With TASK, we obtain for an As vacancy near the interface of Al2O3 on As-terminated In0.5Ga0.5As(001) (9.7 Å into the In0.5Ga0.5As from interface 1, the upper As-terminated (001) face of In0.5Ga0.5As against Al2O3, at a site bonded to 2 Ga + 2 In) (remark: one site in one model; the defect moves or rebonds away from this site; not converged with the cell's size; the same calculation in HSE06 missed its lab check) a U_eff = E(q+1) + E(q−1) − 2E(q) at q = -2 of -0.23 eV.
Calculations on a parallel bilayer of CdCl2 on HfSe2 in AbC AbC stacking (sites lettered from the bottom, anions in capitals, strained to a common lattice) with rev-vdW-DF2 (remark: not checked against measurements) yield an Ev vs. top-surface vacuum level of -5.696 eV and a conduction band minimum relative to the top vacuum level of -5.096 eV.
Calculations on the point defect Cr_Sn in rutile SnO2 (P4_2/mnm) (charge 0, spin 1, about D2h symmetry, nucleus: O with 1 Cr at 1.96 Å and 2 Sn at 2.08 Å, 1.96 Å from the atom with the most spin, mean of 4 alike) with DFT-HSE06 yield a ¹⁷O Fermi contact term of 2.52 MHz, a ¹⁷O dipolar hyperfine coupling T (A∥ = a_iso + 2T) of 1.83 MHz, an eQV_zz/h at the ¹⁷O nucleus of 5.99 MHz, a η of 0.15, a ∫(ρ↑ − ρ↓) dV over the atom's Voronoi cell of 0.000 electrons and an integrated s spin density inside the atomic PAW sphere of -0.001 electrons.
Calculations on an ordered monolayer of the phosphonic acid C12H27O3P (R-PO(OH)2 → RPO3H* + ½ H2, R = dodecyl) on bare β-Mo2N-type tetragonal W2N(001) (3.64 molecules per nm², 2 per cell) with rev-vdW-DF2 (remark: this kind of calculation missed its lab check; such tilts were far too large) yield an average tail tilt angle from the surface normal of 52 degrees.
Calculations on Ru(EtCp)2 adsorbed on aminated monoclinic HfO2(001), with 3.8 bridging NH2 and 3.8 bridging OH per nm² (coverage 0.95 per nm², intact) with r2SCAN+rVV10 (remark: the surface is metastable, as it has a lower form) yield a surface preparation energy (distortion to the adsorption geometry) of 0.01 eV, an adsorbate strain energy (distortion/interaction analysis) of 0.03 eV, a ΔE_int of the deformed adsorbate and slab of -0.93 eV and an adsorption energy contribution from nonlocal vdW correlation of -0.65 eV.
With DFT-r2SCAN, we obtain for a nearest-neighbor Ta_Hf–Si_Hf pair in ordered Hf0.5Zr0.5O2 (Pc) (polar orthorhombic phase, Hf and Zr in alternate (001) planes, charge -1) (remark: such values missed their lab check) an O 1s initial-state CLS (binding-energy scale, perfect-crystal reference) of one atom at a distance of 1.4 Å from the defect centre of -0.11 eV, an O 1s initial-state CLS (binding-energy scale, perfect-crystal reference) of one atom at a distance of 1.6 Å from the defect centre of -0.40 eV, an O 1s initial-state CLS (binding-energy scale, perfect-crystal reference) of one atom at a distance of 2.1 Å from the defect centre of 0.27 eV, an O 1s initial-state CLS (binding-energy scale, perfect-crystal reference) of one atom at a distance of 2.6 Å from the defect centre of -0.09 eV, an O 1s initial-state CLS (binding-energy scale, perfect-crystal reference) of one atom at a distance of 2.7 Å from the defect centre of 0.19 eV and an O 1s initial-state CLS (binding-energy scale, perfect-crystal reference) of one atom at a distance of 2.8 Å from the defect centre of 0.08 eV.
With r2SCAN+rVV10, we obtain for a single Pt adatom at a close-packed step on vicinal Ta(110) (remark: this method missed its lab check on barriers; the slab's magnetism may be an artefact) a migration barrier along the step bottom, by hopping of 0.632 eV.
Calculations on an ordered monolayer of the thiol C11H24OS (R-SH → RS* + H*, R = 11-hydroxyundecyl, H* on a surface anion) on pristine (110) surface of rutile TiO2 (3.49 molecules per nm², 2 per cell) with rev-vdW-DF2 (remark: not checked against measurements; sensitive to the slab's thickness; protons moved, so the layer isn't quite the equation's product) yield a grafting energy per molecule from the vapour onto the ungrafted surface (favourable when negative) of -1.78 eV and an area-normalized reaction energy with respect to the uncoated substrate and the vapor (negative values favorable) of -6.2 eV/nm².
Calculations on Ag on Zn's site in ZnInGaO4 (R3m) (ordered model, charge +1, no free-carrier scattering, 1e20 defects/cm³, 300 K, relaxation-time approximation) with HSE06 (partly with r2SCAN force constants) + T-matrix and Boltzmann transport (remark: the same calculation in r2SCAN missed its lab check on dopants that give free carriers; the defect's scattering is probably a little low; the real, disordered material conducts heat much less well) yield a frequency below which phonons carry 50% of the heat of 1.3 THz and a Λph at 50% cumulative κph of 190 nm.
With RPBE//rev-vdW-DF2, we obtain for the CoH(PF3)* fragmentation step giving CoH* + PF3* on a CoSi2(110) slab with an Co/Si mixed termination an intrinsic activation energy of the surface step, from the adsorbed reactant of 0.46 eV.
Calculations on a free-standing (101) film of 6 cation layers cut from tetragonal (P42/nmc) ZrO2 (indexed on a 3.6 × 3.6 × 5.2 Å cell, with 2 H2O taken up on each face, doped with 2 Al for Zr and 1 O vacancy per 45 Å² cell, dopants in the middle layers) with one-shot HSE06 on r2SCAN+rVV10 orbitals and geometries (remark: not checked against measurements; the doped film is only metastable) yield a solution energy relative to corundum and monoclinic ZrO2 of 1.138 eV per Al.
With optB88-vdW//rev-vdW-DF2, we obtain for the Ir(100) surface reaction cyclo[C(CO)CHCHCHCH](ad) → cyclo[CCHCHCHCH](ad) + CO(ad) (remark: the same calculation in rev-vdW-DF2 missed its lab check) an intrinsic activation energy of the surface step, from the adsorbed reactant of 0.67 eV and an apparent activation barrier, referenced to the gas-phase reactant of -3.23 eV.
With LAK ΔSCF on r2SCAN geometries, we obtain for an O atom (bonded to 1 Hf at 2.06 Å and 3 W at 2.08 to 2.19 Å; 2.9 Å from the defect's centre; 1.3 Å outside the electrode's outer plane) at C on O's site (1.5 Å outside the electrode's outer plane) in a stack of monoclinic HfO2(010) sandwiched between W(110) electrodes with 5.6 additional O atoms/nm² (remark: atoms' shifts narrowly missed their lab check; one small model of the interface; the oxide's binding energies are probably too high) an O 1s XPS peak position in binding energy (EF = 0, calibrated to one measured peak) of 531.39 eV.
With ωB97M-V/C-PCM//B3LYP-D4, we obtain for Si nitride Si-N bond cleavage by H2F3⁻ (Si(NH2)(OH)2-N(SiH3)2 cluster, aqueous phase) (3 further explicit waters, etchant at 1 mol/L, associative path) (remark: this method missed its lab check; probably overstates the barrier, as another protonated group would leave first; ωB97M-V's Si-N barriers are far below those from measured etch rates) a Gibbs free energy barrier at 25 °C (largest rise from the reactants or any preceding minimum, including off-path minima) of 32.1 kJ/mol and a log10 of the pseudo-first-order Eyring rate constant per bond in s⁻¹ at 25 °C and 1 mol/L etchant of 7.2.
Calculations on the point defect V_La in rhombohedral LaAlO3 (R-3c) (net spin 1 μB at charge -2 and 0 μB at charge -3) with DD-r2SCAN yield a mass-weighted displacement ΔQ between charge states -2 and -3 of 4.05 amu^½ Å and a maximum atomic displacement between charge states -2 and -3 of 0.22 Å.
With r2SCAN on r2SCAN+rVV10 geometries, we obtain for an F atom (in a molecule with no bond to the surface; bonded to C; one of 6 alike) of intact adsorbed hexafluoroacetylacetone (enol) on non-crystalline Si3N4 functionalized with NH2 at 4.3 groups/nm² and NH at 4.3 groups/nm² (coverage 0.86 per nm²) (remark: one small patch, and a learned potential made the glass; the surface is metastable, as it has a lower form; at best metastable, as a reacted form is lower; less sure, as electrons probably drifted into a level that the hole pulls down) a final-state Bader charge of F, including the core-hole charge of 0.07 e and a ΔN_Bader of the adsorbate (core-hole state minus ground state, overestimates charge transfer) of 0.17.
Calculations on the band of the Mo-C stretch of C bonded to Mo and O (one mode per cell) at the reacting site after the step Mo(CO)6 → Mo(CO)5* + CO* on pristine Al(111) slab (1.1 nm² cell) with DFT-PBEsol (remark: not checked against measurements; the product may have lower forms) yield a per-cell infrared absorption intensity for light polarized normal to the surface of 0.5 km/mol.
Calculations on an O vacancy with added 2 F near the interface of SiO2 on Si(001) (model 3) (0.3 Å into the Si from interface 1) with TASK (remark: one site in one model; one charge is only metastable; includes a wider rearrangement of the stack; the same calculation in HSE06 missed its lab check) yield a thermodynamic charge-state transition energy (+2/0) from the top of the silicon valence band of -1.06 eV and a thermodynamic charge-state transition energy (+1/0) from the top of the silicon valence band of -1.57 eV.
Calculations on the reaction Ti(CH3)2(Cp)* → Ti(CH3)(Cp)* + CH3* on Si/Ti-terminated C54-TiSi2(131) (axes a < b < c) with rev-vdW-DF2 (remark: this method missed its lab check) yield an intrinsic activation energy of the surface step, from the adsorbed reactant of 0.05 eV.
With transition-state theory on HSE06//r2SCAN+rVV10, we obtain for Mn/1T-SnS2 monolayer (single adatom) (remark: the same calculation in r2SCAN+rVV10 missed its lab check on barriers; the program warned about an electronic state; may depend on the cell and k-mesh; the prefactor is assumed, and may be tenfold off) a jump rate per path along the easiest diffusion direction at 25 °C of 6e-08 s⁻¹, a jump rate per path along the easiest diffusion direction at 100 °C of 0.00079 s⁻¹, a jump rate per path along the easiest diffusion direction at 250 °C of 43 s⁻¹ and a jump rate per path along the easiest diffusion direction at 400 °C of 19000 s⁻¹.
With detailed balance with unit sticking on rev-vdW-DF2, we obtain for Al(C2H5)2Cp adsorbed on Al-terminated Ni2Al3(10-11) (remark: this method missed its lab check on binding energies; an adsorbate's ring lies on the surface, and has nearly left its metal; some starts fell apart, so it may be short-lived) a log10 of the rate constant for desorption in s⁻¹ at 200 °C of -3.1, a log10 of the rate constant for desorption in s⁻¹ at 300 °C of 0.7 and a log10 of the rate constant for desorption in s⁻¹ at 400 °C of 3.4.
Calculations on polar Pca2₁ HfO2 containing Y on 12.5% of cation sites together with compensating O-site vacancies on 3.12% of O sites (clamped to the polar phase's (111) plane at -2% biaxial strain, in its own lowest orientation, one quasi-random Hf28Y4O62 cell) with DFT (LDA) (remark: not checked against measurements) yield a shortest lattice parameter of the pseudocubic cell of 5.003 Å, a length of the middle pseudocubic axis of 5.037 Å and a maximum pseudocubic lattice parameter of 5.143 Å.
Calculations on Si-O hydrolysis aided by F⁻ (aqueous, SiO2 modeled as the cluster SiF3-OSi(OH)3) (3 further explicit waters, etchant at 1 mol/L, associative path) with ωB97M-V/C-PCM//B3LYP-D4 (remark: this method missed its lab check; in ωB97M-V/SMD it lies below a neighboring minimum, so is no barrier from that side) yield a Gibbs free energy of the fourth transition state (Si-O bond cleavage) relative to the separated reactants at 25 °C of 6.0 kJ/mol.
With RPBE ΔSCF on r2SCAN+rVV10 geometries, we obtain for a surface N atom (bonded to 5 Ta, and to Ti of the adsorbate; 0.6 Å below the adsorbate-free surface's top heavy atom) beside intact adsorbed Ti(OiPr)4 on uncovered, distorted (100) face of TaN in its cubic phase (coverage 0.65 per nm²) (remark: its lab check passed, but had no case like this; the thin slab distorts; the surface is metastable, as it has a lower form; the slab is probably too thin, so it may be 0.4 eV off) a BE(N 1s) relative to the Fermi edge with single-line experimental calibration of 398.31 eV and a nitrogen 1s core-electron binding energy shift (ΔCEBE) from the same level in the substrate of -0.14 eV.